| compound | symmetry | case | functional | remark | result |
|---|---|---|---|---|---|
| AgHgS | Ima2 | - | TPSS | - | hole effective mass mh* harmonically averaged over directions 0.974 mₑ; median of the energy distribution of optical transitions 3.360 eV |
| C8H12S4 | P-1 | - | HSE06+D3 | doubtful | hole effective mass mh* harmonically averaged over directions 2.244 mₑ |
| Pb4CdS5 | I4 | - | rMGGAC | - | hole effective mass mh* harmonically averaged over directions 0.396 mₑ |
| Cs2Sr2AsSb | P4mm | - | DFT (LDA) | doubtful | hole effective mass mh* harmonically averaged over directions 1.002 mₑ |
| wurtzite-stannite Cu2ZnGeS4 | - | +1.6% [010] uniaxial strain | TASK | - | hole effective mass mh* harmonically averaged over directions 0.700 mₑ |
| SeS | P1 | +3% biaxial (001) strain at constant perpendicular cell length | PBEsol+D3(BJ) | doubtful | hole effective mass mh* harmonically averaged over directions 0.969 mₑ |
| Cd4Zn4Se7Te | P3m1 | - | DFT-r2SCAN | doubtful: the gap is so narrow that the bands may be inverted | hole effective mass mh* harmonically averaged over directions 0.306 mₑ |
| S | P3221 | - | GLLB-SC | - | hole effective mass mh* harmonically averaged over directions 1.844 mₑ |
| Li2CuPS4 | I-42m | - | DFT-r2SCAN | - | hole effective mass mh* harmonically averaged over directions 1.999 mₑ |
| Mg2Cd2ZnS5 | P1 | P1 ordering, 60% unlike pairs | DFT-PBEsol | - | hole effective mass mh* harmonically averaged over directions 0.490 mₑ; configurational energy (Cm ordering taken as zero) -2.032 meV/atom |
| C3H12AlN | R3m | - | DFT-HSE06 | doubtful | hole effective mass mh* harmonically averaged over directions 3.431 mₑ |
| BaZnO2 | P3121 | -1% [0001] uniaxial strain | DFT-PBEsol | - | hole effective mass mh* harmonically averaged over directions 2.765 mₑ; ΔE vs. the undeformed cell 0.477 meV/atom; uniaxial normal stress (compression negative) -0.858 GPa |